Calculated properties

We ran HSE06 on monoclinic CdMgTe4Zn2 (Pm) (remark: doubtful: it includes the strain energy of another functional's geometry) and found that its ΔH_mix relative to CdZn3Te4 (Pm) and CdMg3Te4 (Pm) is 10.96 meV atom⁻¹. We ran HSE06 on monoclinic CdMg2Te4Zn (Pm) (remark: doubtful: it includes the strain energy of another functional's geometry) and found that its ΔH_mix relative to CdZn3Te4 (Pm) and CdMg3Te4 (Pm) is 8.188 meV atom⁻¹.